Computed values

Within HSE06, a (112̄0) slab of WMg₃O₆ (space group #148) (terminated by O over Mg, from the bulk band edges) is found to have an ionization potential of 8.0 eV.